transition-state theory on HSE06-D3(BJ)//r2SCAN+rVV10 gives the reaction O-GaEt2* + H2O → O-GaEt(OH)* + C2H6 (co-reactant's ligand exchange; following O-H* + GaEt3 → O-GaEt2* + C2H6; the grafted Ga is bonded to two O of the surface) on amorphous InGaZnO4 with 6.9 OH per nm² (1.16 nm² cell) (remark: r2SCAN+rVV10 missed its lab check on barriers; a lower path may exist; one patch of a glass that a learned potential made; other bonds change too) a log10 of the rate constant of crossing the barrier in s⁻¹ (from the adsorbed state, 100 °C) of -4.5, a log10 of the rate constant of crossing the barrier in s⁻¹ (from the adsorbed state, 200 °C) of -0.9, a log10 of the rate constant of crossing the barrier in s⁻¹ (from the adsorbed state, 300 °C) of 1.5 and a log10 of the rate constant of crossing the barrier in s⁻¹ (from the adsorbed state, 400 °C) of 3.1.

transition-state theory on optB88-vdW//r2SCAN+rVV10 predicts that HfCl4 adsorbed on NH$_2$-covered SiO$_2$(101) in the α-cristobalite phase with an areal density of 4.9 NH$_2$/nm² (supercell area of 1.63 nm²) (remark: not checked against measurements; the slab has a lower form; the surface is metastable, as it has a lower form) has a Arrhenius activation energy of molecular desorption (250 °C) of 1.56 eV, a log10 of the rate constant of molecular desorption in s⁻¹ (150 °C) of -1.0, a log10 of the rate constant of molecular desorption in s⁻¹ (250 °C) of 2.6, a log10 of the rate constant of molecular desorption in s⁻¹ (350 °C) of 5.0 and a log10 of the rate constant of molecular desorption in s⁻¹ (450 °C) of 6.7.